GGA-PBEsol run on YSc3In2N6 (Amm2), -3.6% biaxial strain in the (001) plane, other dimensions held (remark: doubtful) finished: electron effective mass = 0.33 m₀
HSE run on monoclinic AlAgSe2O8 (C2/m), at 6 GPa finished: electron effective mass = 0.45 m₀
r2SCAN+rVV10 run on orthorhombic SnO (Pmn21), -0.5% biaxial strain parallel to (100) finished: electron effective mass = 0.33 m₀
r²SCAN run on cubic Sr2NCl (Fd-3m) finished: electron effective mass = 0.49 m₀
WC run on rhombohedral ZnCaGe2O6 (R-3) finished: electron effective mass = 0.37 m₀
r²SCAN run on trigonal Be5Cd3S4Se4 (P3m1) finished: electron effective mass = 0.30 m₀
DFT-LDA run on cubic SnIrHfLi (F-43m) finished: electron effective mass = 1.13 m₀
HSE06+D3 run on CS14 (R-3m), at 1.5 GPa (remark: doubtful) finished: electron effective mass = 1.51 m₀
HSE run on rhombohedral InLuSe2 (R-3m) finished: electron effective mass = 0.90 m₀
PBEsol+D3(BJ) run on triclinic C6H2B2Cl2O4 (P-1) (remark: doubtful) finished: electron effective mass = 2.41 m₀
DFT-LDA run on cubic Sr3GeO5 (P-43m) finished: electron effective mass = 0.38 m₀
DFT-LDA run on C5H12O4 (I-4) finished: electron effective mass = 0.86 m₀
HISS run on orthorhombic Ga2CaSe2Te2 (Cccm) finished: electron effective mass = 0.33 m₀
mTASK run on triclinic C32H34N2O2S2 (P-1), at 1.5 GPa (remark: doubtful) finished: electron effective mass = 2.38 m₀
r²SCAN run on orthorhombic Sc2Sr2Se5 (Ima2) finished: electron effective mass = 0.50 m₀
GLLB-SC run on monoclinic SeBr3 (Cm), keeping the TeBr3 lattice (remark: doubtful) finished: electron effective mass = 2.54 m₀